Calculations on InCuPdTi [F-43m, cubic] with r2SCAN+D3(BJ)-ATM+SOC yield a volume per atom of 15.5 Å3/atom. With optPBE-vdW, we obtain for COS [R3m, rhombohedral] a volume per atom of 21.6 Å3/atom. Calculations on ZrNbV4 [F-43m] (-0.5% uniaxial strain along [111]) with PBEsol yield a volume per atom of 15.3 Å3/atom. Calculations on AlGeTe2 [R-3m, rhombohedral] with PBEsol yield a volume per atom of 24.8 Å3/atom. Calculations on Al2GaAs2Sb [Pm, monoclinic] with r²SCAN yield a volume per atom of 24.8 Å3/atom. Calculations on VIn3Se4 [I-43m, cubic] with r2SCAN+SOC yield a volume per atom of 28.2 Å3/atom. With PBEsol, we obtain for Ga3B2Sb5 [R3m] a volume per atom of 24.0 Å3/atom. With PBEsol, we obtain for Cu4TiMg [Cmmm, orthorhombic] a volume per atom of 13.1 Å3/atom.